At the r2SCAN level, Cu substituting for Ag in B11 TiAg in P4/nmm (1 in 16) shows an energy of substitution of 0.22 eV.

According to r²SCAN+D3(BJ)-ATM, boron incorporated on the gallium sublattice (site 4 of 4) in monoclinic Ga4Al3N7 in Cm (1 out of 8) has an energy of substitution of 0.42 eV.